Task: estimate the DFT-HSE06 result for tetragonal AlW3 (P4/mmm).
Answer: DOS within ~0.2 eV of EF 0.529 states/eV per atom and average Fermi velocity 6.194 10⁵ m/s

Task: estimate the DFT-HSE06 result for hexagonal RhCu3 (P-6m2).
Answer: DOS within ~0.2 eV of EF 0.481 states/eV per atom and average Fermi velocity 6.306 10⁵ m/s

Q: What does AM05 give for CdMoN2 (P63mc) (on the lattice of ZnMoN2)?
A: The DOS within ~0.2 eV of EF is 0.066 states/eV per atom.

Q: What does OFR2 give for orthorhombic WCoPt (Imm2) (+2% [010] uniaxial strain)?
A: The DOS within ~0.2 eV of EF is 0.781 states/eV per atom, the average Fermi velocity is 4.077 10⁵ m/s, the elastic strain energy is 3.340 meV per atom and the tension-positive uniaxial stress is 4.229 GPa.

Task: estimate the r2SCAN+rVV10 result for cubic ScMoCr4 (F-43m).
Answer: DOS within ~0.2 eV of EF 0.598 states/eV per atom

Task: estimate the revTPSS result for orthorhombic CoPtB2 (Amm2).
Answer: DOS within ~0.2 eV of EF 0.431 states/eV per atom and average Fermi velocity 3.984 10⁵ m/s

Q: What does SCAN give for tetragonal YNiHgSi2 (I-4m2)?
A: The DOS within ~0.2 eV of EF is 0.236 states/eV per atom.

Q: What does DFT-r2SCAN give for tetragonal gallium phosphide (I4mm)?
A: The DOS within ~0.2 eV of EF is 0.343 states/eV per atom and the average Fermi velocity is 8.458 10⁵ m/s.